compound, space group, case, theory, remark, result
B2CoCr2Mn, Cm, -, GGA-PBEsol, -, volume 8.7 Å³/atom
ThCr2Si2-type As2LaPd2, -, under biaxial strain of +1% in the (001) plane, DFT-LDA, -, lowest optical phonon at the zone centre (negative if imaginary) 13.95 cm⁻¹
ZnZr2, I4/mmm, -, PET-OMat-S (machine-learned potential), -, volume 20.5 Å³/atom
HfNb2Si4Ti, Pm, under biaxial strain of +0.75% in the (100) plane, r²SCAN, -, lattice constant a 5.055 Å; lattice constant b 3.745 Å; lattice constant c 6.640 Å; density 6.929 g/cm³; mean distance to the nearest neighbour 2.513 Å; shortest distance from Nb to its first shell of neighbours 2.590 Å
SSeV, -, "nanosheet, using the MoSSe cell parameters", MS2, -, magnetic moment 0.33 μB/atom
CdN2Si, R3m, under biaxial strain of -1% in the (0001) plane, GGA-PBEsol, -, lattice constant a 3.101 Å; lattice constant c 17.22 Å; density 5.853 g/cm³; mean distance to the nearest neighbour 1.827 Å; shortest distance from Si to its first shell of neighbours 1.629 Å; longest distance from Si to its first shell of neighbours 1.629 Å
double perovskite Ba2MgO6Te, -, using the MgPb2TeO6 cell parameters, GGA-PBE, doubtful, hole mass (harmonic mean over directions) 1.199 m_e
C4Hf2WZr, C2/m, -, r²SCAN, -, volume 11.9 Å³/atom